First-principles data

| crystal | symmetry | method | result |
|---|---|---|---|
| monoclinic rubidium sodium cerium sulfide Rb₂NaCe₃S₆ | C2/m, no. 12 | DFT (PBEsol) | highest phonon frequency at q = 0 for the cell used in the calculation 246.3 cm-1; maximum local spin moment 0.895 μ_B; mixing enthalpy with respect to R3̄m RbCeS₂ and R3̄m NaCeS₂ 24.50 meV atom⁻¹ |
| monoclinic Tl₂PbICl₃ | Cm, no. 8 | HSE06 hybrid DFT | highest phonon frequency at q = 0 for the cell used in the calculation 182.5 cm-1 |
| tetragonal SrMo₂SiGeC | P4mm, no. 99 | MACE-MPA-0 (machine-learned potential) | highest phonon frequency at q = 0 for the cell used in the calculation 569.0 cm-1; mixing enthalpy with respect to P4/mmm SrMo₂Si₂C and P4/mmm SrMo₂Ge₂C -2.057 meV atom⁻¹ |
| orthorhombic strontium palladium oxide Sr₂PdO₃ | Immm, no. 71 | HSE06 hybrid DFT | highest phonon frequency at q = 0 for the cell used in the calculation 745.3 cm-1 |
| monoclinic ordered In₀.₇₅Al₀.₂₅As₀.₅Sb₀.₂₅P₀.₂₅ | Cm, no. 8 | DFT-LDA | highest phonon frequency at q = 0 for the cell used in the calculation 368.2 cm-1 |
| rhombohedral Rb₃K₃TeS₂Se₃ | R3, no. 146 | HSE06 hybrid DFT | highest phonon frequency at q = 0 for the cell used in the calculation 373.1 cm-1; mixing enthalpy with respect to P3m1 RbKTeSe and P3m1 RbKSSe 5.439 meV atom⁻¹ |
| A-type La₂O₃ | - | DFT (PBEsol) | highest phonon frequency at q = 0 for the cell used in the calculation 532.8 cm-1 |
| monoclinic BaSrLaNbO₆ | Cm, no. 8 | r2SCAN+D3(BJ)-ATM | highest phonon frequency at q = 0 for the cell used in the calculation 763.9 cm-1 |